Formula, Symmetry, Case, Method, Remark, Result
rhenium germanide Re3Ge7, Cmcm, "r2SCAN structure, axes a < b < c", HSE06 + Boltzmann transport with a constant relaxation time, the same calculation in r2SCAN missed its lab check on Hall coefficients for a constant mean free path; so anisotropic that a polycrystal's value can lie far from the mean, ordinary Hall coefficient for B ∥ a and ω_cτ ≪ 1 at 295 K (R_H < 0 for electrons) -55.2 ×10⁻¹⁰ m³/C; low-field ordinary Hall constant at 295 K for a field applied along the b direction (positive if hole-like) -10.4 ×10⁻¹⁰ m³/C; weak-field ordinary Hall constant at 295 K for a c-axis field (positive if hole-like) -3.80 ×10⁻¹⁰ m³/C; direction-averaged ordinary low-field Hall coefficient R_H at 295 K (negative for electrons) -23.1 ×10⁻¹⁰ m³/C
RhSn4, I41/acd, r2SCAN structure, HSE06 + Boltzmann transport with a constant relaxation time, the same calculation in r2SCAN missed its lab check on Hall coefficients for a constant mean free path; a component's sign depends on the scattering that is assumed, ordinary Hall coefficient for B ∥ a and ω_cτ ≪ 1 at 295 K (R_H < 0 for electrons) 5.58 ×10⁻¹⁰ m³/C; weak-field ordinary Hall constant at 295 K for a c-axis field (positive if hole-like) 2.40 ×10⁻¹⁰ m³/C; direction-averaged ordinary low-field Hall coefficient R_H at 295 K (negative for electrons) 4.53 ×10⁻¹⁰ m³/C
beta-Cu4Ti, -, "r2SCAN structure, axes b < a < c", r2SCAN + Boltzmann transport with a constant mean free path, "this method missed its lab check; a component's sign depends on the scattering that is assumed; the bands' parts of the mean Hall coefficient nearly cancel, so unequal scattering could change even its sign", ordinary Hall coefficient for B ∥ a and ω_cτ ≪ 1 at 295 K (R_H < 0 for electrons) -1.51 ×10⁻¹⁰ m³/C; low-field ordinary Hall constant at 295 K for a field applied along the b direction (positive if hole-like) 0.772 ×10⁻¹⁰ m³/C; weak-field ordinary Hall constant at 295 K for a c-axis field (positive if hole-like) 0.508 ×10⁻¹⁰ m³/C; direction-averaged ordinary low-field Hall coefficient R_H at 295 K (negative for electrons) -0.078 ×10⁻¹⁰ m³/C
orthorhombic platinum dibismuthide, -, "r2SCAN structure, axes a < b < c", PBEsol + Boltzmann transport with a constant relaxation time, "the same calculation in r2SCAN missed its lab check on Hall coefficients for a constant mean free path; without dispersion, so weakly bound layers or chains may lie too far apart", ordinary Hall coefficient for B ∥ a and ω_cτ ≪ 1 at 295 K (R_H < 0 for electrons) -4.72 ×10⁻¹⁰ m³/C; low-field ordinary Hall constant at 295 K for a field applied along the b direction (positive if hole-like) -14.0 ×10⁻¹⁰ m³/C; weak-field ordinary Hall constant at 295 K for a c-axis field (positive if hole-like) -6.78 ×10⁻¹⁰ m³/C; direction-averaged ordinary low-field Hall coefficient R_H at 295 K (negative for electrons) -8.52 ×10⁻¹⁰ m³/C
Li (elemental lithium), Im-3m, r2SCAN structure, LAK + Boltzmann transport with a constant relaxation time, the same calculation in r2SCAN missed its lab check on Hall coefficients for a constant mean free path, ordinary Hall coefficient for ω_cτ ≪ 1 at 295 K (R_H < 0 for electrons) -1.26 ×10⁻¹⁰ m³/C
CsCl-type TlMg, -, -, r2SCAN + Boltzmann transport with electron-phonon scattering, this method missed its lab check on Hall coefficients for a constant mean free path; may not be converged, ordinary Hall coefficient for ω_cτ ≪ 1 at 295 K (R_H < 0 for electrons) -0.027 ×10⁻¹⁰ m³/C
Heusler SnPd2Lu, -, r2SCAN structure, HSE06 + Boltzmann transport with a constant mean free path, the same calculation in r2SCAN missed its lab check, ordinary Hall coefficient for ω_cτ ≪ 1 at 295 K (R_H < 0 for electrons) 3.35 ×10⁻¹⁰ m³/C
scandium copper germanide Sc3Cu4Ge4, Immm, "r2SCAN structure, axes a < b < c", r2SCAN + SOC + Boltzmann transport with a constant mean free path, the same calculation in r2SCAN missed its lab check; a component's sign depends on the scattering that is assumed; so anisotropic that a polycrystal's value can lie far from the mean, ordinary Hall coefficient for B ∥ a and ω_cτ ≪ 1 at 295 K (R_H < 0 for electrons) 7.96 ×10⁻¹⁰ m³/C; low-field ordinary Hall constant at 295 K for a field applied along the b direction (positive if hole-like) 5.37 ×10⁻¹⁰ m³/C; weak-field ordinary Hall constant at 295 K for a c-axis field (positive if hole-like) 11.7 ×10⁻¹⁰ m³/C; direction-averaged ordinary low-field Hall coefficient R_H at 295 K (negative for electrons) 8.33 ×10⁻¹⁰ m³/C